First-principles data

- amorphous Ga-Zn oxide (Ga:Zn = 1:2), Zn atom (bonded to 5 O; 3.61 Å from the defect) at an O vacancy holding one H (charge +1; as H on metal; the missing O was bonded to 1 Ga and 3 Zn; nearest metals Zn at 1.8 Å, Zn at 1.9 Å, Zn at 2.8 Å, Ga at 3.0 Å and Zn at 3.2 Å): LAK on r2SCAN geometries (remark: such values missed their lab check; a learned potential made the glass; includes a lasting rearrangement of the glass) quadrupole coupling C_Q of ⁶⁷Zn 14.8 MHz